compound & space group & theory & energy above the hull (EAH) [meV per atom] & cohesive energy of the solid [eV atom⁻¹] & D_calc [g/cc] & formation enthalpy with spin-orbit coupling [eV atom⁻¹] \\
\hline
NpS₂Cl₂ & C2/m, monoclinic & r²SCAN+rVV10 & 58 & 4.41 & 4.69 & -1.658 \\